First-principles data

[DFT-PBEsol] Al1 Ru1 (Pm-3m, No. 221), in shear on (001) along [100], other stresses relaxed (remark: past the first instability in r2SCAN): shear component of the Cauchy stress at an imposed shear strain of 17.5% = 19.7 GPa, shear component of the Cauchy stress at an imposed shear strain of 21% = 21.7 GPa, shear component of the Cauchy stress at an imposed shear strain of 24.5% = 23.0 GPa, shear component of the Cauchy stress at an imposed shear strain of 28% = 23.5 GPa, shear component of the Cauchy stress at an imposed shear strain of 28.9% = 23.5 GPa, shear component of the Cauchy stress at an imposed shear strain of 29.8% = 23.5 GPa
[ωB97M-V/SMD//B3LYP-D4 with no outer waters] the aqueous equilibrium [Fe(H2O)6]²⁺ + NO3⁻ ⇌ [Fe(NO3)(H2O)5]⁺ + H2O, ligand, in any protonation state: nitrate (remark: this method missed its lab check; the method's mean absolute error on like measurements is 8.1 log units): log K for binding at 25 °C = 1.6, standard Gibbs energy of reaction (Δ_rG°) at 25 °C = -9.1 kJ mol⁻¹
[DFT-PBEsol] single Ru adatom on the W(110) surface whose outermost layer is one-quarter In (remark: not checked against measurements; the added element's arrangement is assumed): minimum activation energy for surface diffusion by hopping = 1.842 eV, activation energy for adatom exchange with a surface atom = 2.093 eV
[DFT-r2SCAN] Pmmn Cu3Al(100) with one adsorbed Cl atom per cell, 92 Å² surface cell, with the a axis shorter than b: mean Al-Cl bond length between added atoms and substrate = 2.33 Å, mean Cu-Cl bond length between added atoms and substrate = 2.45 Å